Calculated properties

* S2 Se1 Zn3 [R3m], (0001)-plane biaxial strain: +4.5%, cell clamped out of plane: mBJ computed bandgap 2.91 eV
* Al2 Mo1 Rh1 Ru2 [P4mm]: WC average DOS within approximately ±0.2 eV of the Fermi level 0.571 states/eV per atom